| crystal | system | functional | remark | result |
|---|---|---|---|---|
| hydrolytic Ge–Ge scission of GeH(SiH3)2-GeH3, a cluster model for SiGe, in water | 3 additional explicit water molecules, pure water, direct pathway without an adduct | ωB97M-V/SMD//B3LYP-D4 | this method missed its lab check; the change with temperature is unreliable; ωB97M-V's barriers for Ge and SiGe are far above those from measured etch rates | largest free energy barrier at 80 °C measured from the reactants or any preceding minimum 195.8 kJ/mol; log10 of the Eyring rate constant per bond (s⁻¹) in pure water at 80 °C -16.1; largest free energy barrier at 160 °C measured from the reactants or any preceding minimum 207.6 kJ/mol; log10 of the Eyring rate constant per bond (s⁻¹) in pure water at 160 °C -12.1 |
| aqueous cleavage of the Si-O bond of Si(OSi(OH)3)F2-OSi(OH)3 (a cluster model of SiO2) by water | associative pathway in pure water, 3 extra explicit H2O | ωB97M-V/SMD//B3LYP-D4 | this method missed its lab check; the change with temperature is unreliable | largest free energy barrier at 80 °C measured from the reactants or any preceding minimum 49.3 kJ/mol; log10 of the Eyring rate constant per bond (s⁻¹) in pure water at 80 °C 5.6; largest free energy barrier at 160 °C measured from the reactants or any preceding minimum 64.8 kJ/mol; log10 of the Eyring rate constant per bond (s⁻¹) in pure water at 160 °C 5.1 |
| aqueous cleavage of the Ti-N bond of Ti(OH)3-NHTi(OH)3 (a cluster model of the oxidised surface of a nitride of Ti) by two HF | microsolvated by 3 additional H2O, c(preassociated etchant) = 1 mol/L, entering ligand first adds to the metal center | ωB97M-V/SMD//B3LYP-D4 | this method missed its lab check; the change with temperature is unreliable; rough, as its top isn't a saddle; the metal has fewer neighbors than in many solids, so may react far more easily than its film; the metal may hold too few waters; ωB97M-V's barriers on metals are below measured ones; forms with a further bridge, which can be much lower, were left out | largest free energy barrier at 80 °C measured from the reactants or any preceding minimum 41.6 kJ/mol; log10 of the pseudo-first-order Eyring rate constant per bond in s⁻¹ at 80 °C and 1 mol/L preassociated etchant 6.7 |
| Si(CH3)(OH)2–OSiH3 + HF (aqueous Si–O cleavage, low-k organosilicate cluster model) | microsolvated by 3 extra waters, 1 mol/L etchant, associative route | ωB97M-V/SMD//B3LYP-D4 | this method missed its lab check; the change with temperature is unreliable | largest free energy barrier at 80 °C measured from the reactants or any preceding minimum 82.3 kJ/mol; log₁₀(k_TST/s⁻¹) per bond (80 °C, [etchant] = 1 M) 0.7 |
| cleavage of the Sc–O bond by HF in water for the Sc(OH)F(H2O)-OSc(OH)2(H2O) cluster model of Sc2O3 | 3 additional explicit water molecules, 1 M etchant, pathway in which the metal first binds the incoming group | ωB97M-V/SMD//B3LYP-D4 | this method missed its lab check; the change with temperature is unreliable; the metal has fewer neighbors than in many solids, so may react far more easily than its film; the metal may hold too few waters; ωB97M-V's barriers on metals are below measured ones; forms with a further bridge, which can be much lower, were left out | largest free energy barrier at 80 °C measured from the reactants or any preceding minimum 43.8 kJ/mol; log₁₀(k_TST/s⁻¹) per bond (80 °C, [etchant] = 1 M) 6.4 |
| the aqueous oxidation of the Si-H bond of SiH(SiH3)2-H (a cluster model of silicon) by H2O2 with NH3 | 3 further explicit waters, etchant at 1 mol/L, its parts already together, multistep oxidation | ωB97M-V/SMD//B3LYP-D4 | this method missed its lab check; the change with temperature is unreliable | largest free energy barrier at 80 °C measured from the reactants or any preceding minimum 122.8 kJ/mol; log10 of the pseudo-first-order Eyring rate constant per bond in s⁻¹ at 80 °C and 1 mol/L preassociated etchant -5.3 |
| aqueous-phase splitting by the OH⁻ ion of the In–N linkage in the [In(OH)3–NH2]⁻ cluster representing InN at high pH | 3 more waters included explicitly, 1 mol dm⁻³ etchant, proceeds by hydrolysis | ωB97M-V/SMD//B3LYP-D4 | this method missed its lab check; the change with temperature is unreliable; continuum solvation is poor at so high a charge; the metal has fewer neighbors than in many solids, so may react far more easily than its film; the metal may hold too few waters; ωB97M-V's barriers on metals are below measured ones | largest free energy barrier at 80 °C measured from the reactants or any preceding minimum 22.3 kJ/mol; log₁₀(k_TST/s⁻¹) per bond (80 °C, [etchant] = 1 M) 9.6 |
| the aqueous cleavage of the Sn-O bond of Sn(OH)3-OSn(OH)3 (a cluster model of SnO2) by HF | 3 further explicit waters, etchant at 1 mol/L, a path on which the metal first binds the new group | ωB97M-V/SMD//B3LYP-D4 | this method missed its lab check; the change with temperature is unreliable; the metal has fewer neighbors than in many solids, so may react far more easily than its film; the metal may hold too few waters; ωB97M-V's barriers on metals are below measured ones; forms with a further bridge, which can be much lower, were left out | largest free energy barrier at 80 °C measured from the reactants or any preceding minimum 49.8 kJ/mol; log₁₀(k_TST/s⁻¹) per bond (80 °C, [etchant] = 1 M) 5.5 |
| the aqueous cleavage of the Si-Cl bond of Si(OSiH3)(OH)2-Cl (a cluster model of SiO2 with leftover Cl) by water | 3 further explicit waters, in pure water, direct path with no adduct | ωB97M-V/SMD//B3LYP-D4 | this method missed its lab check; the change with temperature is unreliable | largest free energy barrier at 80 °C measured from the reactants or any preceding minimum 48.0 kJ/mol; log10 of the Eyring rate constant per bond (s⁻¹) in pure water at 80 °C 5.8; largest free energy barrier at 160 °C measured from the reactants or any preceding minimum 60.3 kJ/mol; log10 of the Eyring rate constant per bond (s⁻¹) in pure water at 160 °C 5.7 |
| aqueous cleavage of the Si-O bond of Si(CH3)3-OSi(OH)3 (a cluster model of a silylated oxide or low-k film) by H3PO4 with H3O⁺ | 3 additional explicit water molecules, 1 M preassociated etchant, direct pathway without adduct formation | ωB97M-V/SMD//B3LYP-D4 | this method missed its lab check; the change with temperature is unreliable | largest free energy barrier at 80 °C measured from the reactants or any preceding minimum 103.3 kJ/mol; log10 of the pseudo-first-order Eyring rate constant per bond in s⁻¹ at 80 °C and 1 mol/L preassociated etchant -2.4; largest free energy barrier at 160 °C measured from the reactants or any preceding minimum 119.0 kJ/mol; log10 of the pseudo-first-order Eyring rate constant per bond in s⁻¹ at 160 °C and 1 mol/L preassociated etchant -1.4 |
| aqueous wet-etch step in which two HF together break the Si-O bond of the SiO2 model Si(OH)F2-OSiH3 | 1 M pre-complexed etchant, +3 explicit H2O, associative route | ωB97M-V/SMD//B3LYP-D4 | this method missed its lab check; the change with temperature is unreliable | largest free energy barrier at 80 °C measured from the reactants or any preceding minimum 46.9 kJ/mol; log10 of the pseudo-first-order Eyring rate constant per bond in s⁻¹ at 80 °C and 1 mol/L preassociated etchant 5.9 |
| hydrolytic scission of the Si–N linkage of Si(NHSiH3)2(OH)-NHSiH3, a molecular model of silicon nitride, facilitated by F⁻ in aqueous medium | microsolvated by 3 extra waters, 1 mol/L etchant, associative route | ωB97M-V/SMD//B3LYP-D4 | this method missed its lab check; the change with temperature is unreliable; ωB97M-V's Si-N barriers are far below those from measured etch rates | largest free energy barrier at 80 °C measured from the reactants or any preceding minimum 102.9 kJ/mol; log₁₀(k_TST/s⁻¹) per bond (80 °C, [etchant] = 1 M) -2.4 |
| aqueous-phase scission of the germanium–silicon bond in GeHF2-SiH3 (a molecular model for SiGe) by the F⁻ ion | microsolvated by 3 extra waters, 1 mol/L etchant, associative route | ωB97M-V/SMD//B3LYP-D4 | this method missed its lab check; the change with temperature is unreliable; B3LYP-D4 and ωB97M-V disagree, so the saddle may be misplaced; ωB97M-V's barriers for Ge and SiGe are far above those from measured etch rates | largest free energy barrier at 80 °C measured from the reactants or any preceding minimum 156.5 kJ/mol; log₁₀(k_TST/s⁻¹) per bond (80 °C, [etchant] = 1 M) -10.3 |
| the aqueous oxidation of the Si-Si bond of SiH2(SiH3)-SiH3 (a cluster model of silicon) by ClO⁻ | 3 further explicit waters, etchant at 1 mol/L, multistep oxidation | ωB97M-V/SMD//B3LYP-D4 | this method missed its lab check; the change with temperature is unreliable | largest free energy barrier at 80 °C measured from the reactants or any preceding minimum 69.8 kJ/mol; log₁₀(k_TST/s⁻¹) per bond (80 °C, [etchant] = 1 M) 2.5 |
| aqueous wet-etch step in which two HF together break the Si-O bond of the SiO2 model Si(OSiH3)2F-OSiH3 | 1 M pre-complexed etchant, +3 explicit H2O, associative route | ωB97M-V/SMD//B3LYP-D4 | this method missed its lab check; the change with temperature is unreliable | largest free energy barrier at 80 °C measured from the reactants or any preceding minimum 69.8 kJ/mol; log10 of the pseudo-first-order Eyring rate constant per bond in s⁻¹ at 80 °C and 1 mol/L preassociated etchant 2.5 |
| the aqueous cleavage of the Sn-N bond of Sn(OH)3-NHSn(OH)3 (a cluster model of the oxidised surface of a nitride of Sn) by acid hydrolysis with H3O⁺ | 3 further explicit waters, etchant at 1 mol/L, hydrolysis | ωB97M-V/SMD//B3LYP-D4 | this method missed its lab check; the change with temperature is unreliable; rough, as its top isn't a saddle; the metal has fewer neighbors than in many solids, so may react far more easily than its film; the metal may hold too few waters; ωB97M-V's barriers on metals are below measured ones; forms with a further bridge, which can be much lower, were left out | largest free energy barrier at 80 °C measured from the reactants or any preceding minimum 54.4 kJ/mol; log₁₀(k_TST/s⁻¹) per bond (80 °C, [etchant] = 1 M) 4.8; largest free energy barrier at 160 °C measured from the reactants or any preceding minimum 54.1 kJ/mol; log₁₀(k_TST/s⁻¹) per bond (160 °C, [etchant] = 1 M) 6.4 |
| reaction of the HF2⁻ anion with Si(OH)3–NHBH2 (model compound for SiBN) that cleaves the Si–N linkage in water | microsolvated by 3 extra waters, 1 mol/L etchant, associative route | ωB97M-V/SMD//B3LYP-D4 | this method missed its lab check; the change with temperature is unreliable; ωB97M-V's Si-N barriers are far below those from measured etch rates | largest free energy barrier at 80 °C measured from the reactants or any preceding minimum 74.4 kJ/mol; log₁₀(k_TST/s⁻¹) per bond (80 °C, [etchant] = 1 M) 1.9 |
| aqueous cleavage of the Hf-N bond of Hf(NH2)3-NHHf(NH2)3 (a cluster model of a nitrogen-rich nitride of Hf) by HF | 3 additional explicit water molecules, 1 M etchant, pathway in which the metal first binds the incoming group | ωB97M-V/SMD//B3LYP-D4 | this method missed its lab check; the change with temperature is unreliable; the metal has fewer neighbors than in many solids, so may react far more easily than its film; the metal may hold too few waters; ωB97M-V's barriers on metals are below measured ones; forms with a further bridge, which can be much lower, were left out | Gibbs free energy barrier at 80 °C (largest rise from the reactants or any preceding minimum, including off-path minima) 48.6 kJ/mol; log₁₀(k_TST/s⁻¹) per bond (80 °C, [etchant] = 1 M) 5.7 |
| acidic Si–O hydrolysis (cluster: Si(OSiH3)2(OCH3)-OSiH3, model for: SiO2, etchant: aq. H3O⁺) | microsolvated by 3 extra waters, 1 mol/L etchant, associative route | ωB97M-V/SMD//B3LYP-D4 | this method missed its lab check; the change with temperature is unreliable; probably too high, as the hydronium must stay beside the bond | largest free energy barrier at 80 °C measured from the reactants or any preceding minimum 100.4 kJ/mol; log₁₀(k_TST/s⁻¹) per bond (80 °C, [etchant] = 1 M) -2.0; largest free energy barrier at 160 °C measured from the reactants or any preceding minimum 117.0 kJ/mol; log₁₀(k_TST/s⁻¹) per bond (160 °C, [etchant] = 1 M) -1.1 |
| reaction in water in which peracetic acid oxidizes the Si–Si bond of SiF3–Si(SiH3)3 (a molecular model of silicon) | 3 additional explicit water molecules, 1 M etchant, stepwise oxidation | ωB97M-V/SMD//B3LYP-D4 | this method missed its lab check; the change with temperature is unreliable | largest free energy barrier at 80 °C measured from the reactants or any preceding minimum 58.3 kJ/mol; log₁₀(k_TST/s⁻¹) per bond (80 °C, [etchant] = 1 M) 4.2 |
| cleavage of the Zr–O bond by HF in water for the ZrF3-OZr(OH)3 cluster model of ZrO2 | 3 additional explicit water molecules, 1 M etchant, pathway in which the metal first binds the incoming group | ωB97M-V/SMD//B3LYP-D4 | this method missed its lab check; the change with temperature is unreliable; another path, with a much lower barrier, may be taken instead; the metal has fewer neighbors than in many solids, so may react far more easily than its film; the metal may hold too few waters; ωB97M-V's barriers on metals are below measured ones; forms with a further bridge, which can be much lower, were left out | largest free energy barrier at 80 °C measured from the reactants or any preceding minimum 57.6 kJ/mol; log₁₀(k_TST/s⁻¹) per bond (80 °C, [etchant] = 1 M) 4.3 |
| hydrolysis of the Ga–As bond in the GaAs cluster model Ga(OH)2(H2O)-AsH2 by H2O in aqueous solution | neat H₂O, hydrolytic route, 4 added explicit H₂O | ωB97M-V/SMD//B3LYP-D4 | this method missed its lab check; the change with temperature is unreliable; the metal has fewer neighbors than in many solids, so may react far more easily than its film; the metal may hold too few waters; ωB97M-V's barriers on metals are below measured ones | largest free energy barrier at 80 °C measured from the reactants or any preceding minimum 88.3 kJ/mol; log10 of the Eyring rate constant per bond (s⁻¹) in pure water at 80 °C -0.2; largest free energy barrier at 160 °C measured from the reactants or any preceding minimum 105.7 kJ/mol; log10 of the Eyring rate constant per bond (s⁻¹) in pure water at 160 °C 0.2 |
| reaction of the HF2⁻ anion with Si(OH)2F–OSi(OH)3 (model compound for SiO2) that cleaves the Si–O linkage in water | microsolvated by 3 extra waters, 1 mol/L etchant, associative route | ωB97M-V/SMD//B3LYP-D4 | this method missed its lab check; the change with temperature is unreliable | largest free energy barrier at 80 °C measured from the reactants or any preceding minimum 44.6 kJ/mol; log₁₀(k_TST/s⁻¹) per bond (80 °C, [etchant] = 1 M) 6.3 |
| reaction of the OH⁻ anion with SiF3–SnH3 (model compound for SiGeSn) that cleaves the Si–Sn linkage in water | microsolvated by 3 extra waters, 1 mol/L etchant, associative route | ωB97M-V/SMD//B3LYP-D4 | this method missed its lab check; the change with temperature is unreliable; rough, as its top isn't a saddle | largest free energy barrier at 80 °C measured from the reactants or any preceding minimum 45.1 kJ/mol; log₁₀(k_TST/s⁻¹) per bond (80 °C, [etchant] = 1 M) 6.2 |